DFT results

Task: estimate the HSE06 result for Ru on In's site in InAl3P4 (P-43m) (an ordered alloy).
Answer: d_min(Ru–P), q = +1 2.28 Å, off-center distance of the Ru dopant, charge state +1 0.02 Å, d_min(Ru–P), q = 0 2.30 Å, off-center distance of the Ru dopant, charge state 0 0.09 Å, d_min(Ru–P), q = -1 2.33 Å and off-center distance of the Ru dopant, charge state -1 0.00 Å